We ran DFT-r2SCAN on Al substituting for In in PdZnIn4 (P4/mmm) (1 in 16) and found that its ΔE_sub is 0.12 eV.